First-principles data

According to optB88-vdW//rev-vdW-DF2, the reaction cyclo[CH(SiI)CHCHCHCH]* → cyclo[CH(Si)CHCHCHCH]* + I* on Si-terminated TiSi(210) (axes b < c < a) (remark: not checked against measurements) has a reaction energy at infinite separation of the adsorbed species of 0.29 eV. At the ωB97M-V//r²SCAN+rVV10 level, the reaction Cl* + H* → HCl(g) (recombinative desorption; both atoms leave one Si atom) with both atoms from the first of two neighbouring top atoms that aren't dimerised (SiH-Cl and SiH-H) on otherwise H-covered 2×1 Si(001) under an in-plane strain of +3.0% (2.51 nm² cell) (remark: not checked against measurements) shows a reaction energy including product desorption of 2.67 eV, an energy of reaction to the adsorbed products (desorption not included) of 2.45 eV and a product desorption energy of 0.22 eV. According to rev-vdW-DF2, the reaction Al(CH3)3Br* → Al(CH3)2Br* + CH3* on Al-terminated γ-TiAl(110) (remark: this method puts whole depositions too far uphill) has a reaction energy at infinite separation of the adsorbed species of -0.47 eV. At the rev-vdW-DF2//r²SCAN+rVV10 level, the reaction BuPO3H2 → O2P(OH)Bu* + H* (by O-H scission; BuPO3H2 = butylphosphonic acid) on amorphous Al2O3 surface with an OH density of 7.2 nm⁻² (1.11 nm² cell) (remark: not checked against measurements; one patch of a glass that a learned potential made; other bonds change too; the slab has a lower form) shows an energy of the adsorbed products relative to the separated reactants, with surface annealing of -2.06 eV.